crystal	space group	case	method	remark	result	expt.
rhombohedral La₂AsBi	R3̄m	-	hybrid DFT (HSE06)	-	minimum optical phonon frequency ω_min at the Γ point (imaginary modes negative) 89.54 cm-1	-
rhombohedral lanthanum iridium hydride (LaIrH₆)	R3̄m	-	HISS	-	computed bandgap energy 4.11 eV	-
rhombohedral K₄SeTe	R3̄m	-	DFT (PBEsol)	-	cell volume per atom 40.4 Å³ per atom	-
Pt2Si	I4/mmm	+2% uniaxial strain along [001]	hybrid DFT (HSE06)	-	N(E) within ~0.2 eV of EF 0.200 states/eV per atom; average band velocity magnitude at EF 13.05 10⁵ m/s; elastic strain energy 3.329 meV atom⁻¹; uniaxial stress σ (positive in tension) 3.622 GPa	-
tetragonal lithium cadmium lead oxide (Li₂CdPbO₄)	I4̄2m	-	r²SCANh	-	computed smallest direct gap 1.986 eV	-
rhombohedral LaPdAuAg intermetallic	R3m	-	SevenNet-l3i5 (machine-learned potential)	-	minimum optical phonon frequency ω_min at the Γ point (imaginary modes negative) 45.07 cm-1	-
monoclinic lead zinc sulfide (Pb₂ZnS₃)	C2/m	-	DFT (r2SCAN)	-	harmonic mean of the directional hole effective masses 0.423 mₑ	-
orthorhombic Pt₂CdZnMg₂O₈	Imm2	-	r²SCAN+D3(BJ)-ATM	-	computed bandgap energy 1.40 eV	-
tetragonal lithium cadmium gallium sulfide (LiCd₂GaS₄)	I4̄2m	under biaxial strain of +1.5% in the (001) plane	PET-OMat-S (machine-learned potential)	without LO-TO splitting	highest optical phonon frequency at Γ 318 cm-1	-
monoclinic AuRbKBr₃I	Pm	-	DFT (r2SCAN)	-	formation enthalpy -1.29 eV per atom	-
tetragonal Si₃C	P4̄m2	-	PET-OMat-S (machine-learned potential)	-	cell volume per atom 14.9 Å³ per atom	-
rhombohedral Ga₃BiS₂Te₄	R3m	-	rVV10	-	formation enthalpy -0.22 eV per atom	-
triclinic AuSH	P1̄	-	HSE06+D3(BJ)	-	formation enthalpy 0.00 eV per atom	-
orthorhombic barium calcium sulfide (Ba₃CaS₄)	Cmmm	-	DFT (r2SCAN)	-	formation enthalpy -2.40 eV per atom	-
monoclinic indium tantalum telluride (InTaTe₄)	P2/c	-	DFT (PBEsol)	-	minimum optical phonon frequency ω_min at the Γ point (imaginary modes negative) -29.59 cm-1	-
orthorhombic PbSi₃CGe₃	Amm2	-	DFT (r2SCAN)	-	minimum optical phonon frequency ω_min at the Γ point (imaginary modes negative) 52.37 cm-1	-
cubic V	Im3̄m	initial space group R3̄m	DFT (LDA)	-	elastic stiffness constant C44 9.37 GPa; energy relative to bcc 0.91 meV atom⁻¹; isotropic Poisson ratio (VRH) 0.442; longitudinal sound velocity vl (polycrystalline) 6.000 km/s; isotropic aggregate VS 1.940 km/s; Debye temperature (elastic) 283.1 K	C44 43.15 GPa (cubic, single crystal, 300 K), Poisson's ratio 0.36 (commercial-purity metal), longitudinal speed of sound 6.02 km/s, transverse speed of sound 2.87 km/s (cubic, 0 K), Debye temperature 395 K (0 K, calorimetric, low-temperature limit)
tetragonal cadmium tin sulfide (CdSnS₂)	P4/mmm	-	DFT (r2SCAN)	-	minimum optical phonon frequency ω_min at the Γ point (imaginary modes negative) 37.64 cm-1	-
tetragonal RuRh₄Ga₅ intermetallic	P4/mmm	-	DFT (LDA)	-	cell volume per atom 13.1 Å³ per atom	-
tetragonal Ca₂CuIn intermetallic	P4/mmm	same cell size and shape as Ca₂AgIn	r²SCAN-L	-	N(E) within ~0.2 eV of EF 0.699 states/eV per atom	-
orthorhombic ZrTiNbPd intermetallic	Cmm2	-	hybrid DFT (HSE06)	-	cell volume per atom 17.8 Å³ per atom	-
rhombohedral Zn₂Cd₃Se₂Te₃	R3m	-	DFT (PBEsol)	-	VRH shear modulus G 17.12 GPa; aggregate Young's modulus Y (VRH) 45.84 GPa; elastic stiffness constant C11 72.41 GPa; elastic stiffness constant C12 34.43 GPa; elastic stiffness constant C13 32.30 GPa; elastic stiffness constant C33 84.80 GPa	-
monoclinic AlHgSBr	Cm	same cell size and shape as HgAlSeBr	hybrid DFT (HSE06)	-	computed bandgap energy 2.14 eV	-
hexagonal iridium boride (IrB)	P6̄m2	-	DFT (r2SCAN)	-	cell volume per atom 10.8 Å³ per atom	-